Calculated properties

Formula	Space group	Method	Result
Sn2PbSe3	Immm, orthorhombic	r²SCAN	theoretical density 6.745 g/cm^3; mean NN distance 3.008 Å; unit cell dimension a 4.289 Å; unit cell dimension b 6.072 Å; unit-cell edge length c 12.88 Å; average distance from the Se site to its 6 nearest neighbors 3.036 Å
Sn2GaAlZn4Ba2	Amm2, orthorhombic	r²SCAN	theoretical density 6.034 g/cm^3; mean NN distance 2.830 Å; unit-cell edge length c 11.18 Å; average distance from Al to its 5 nearest neighbors 2.680 Å; average distance from Ga to its 5 nearest neighbors 2.652 Å